First-principles data

[DFT-r2SCAN] Ba2ZrSnO6 (#123) (remark: doubtful: it includes the strain energy of another functional's geometry): formation energy from the elements = -3.1 eV/atom
[PET-OMAD-S (machine-learned potential)] MnCo2 (#164): minimum optical phonon frequency ω_min at the Γ point (imaginary modes negative) = 135.2 cm-1
[EAM (force field)] Pd5Ni3 (#35): minimum optical phonon frequency ω_min at the Γ point (imaginary modes negative) = 78.16 cm-1
[DFT-PBEsol] MnFe2Ni9 (Cmmm), +1.6% biaxial strain in the (001) plane: magnetic moment = 1.2 μB per atom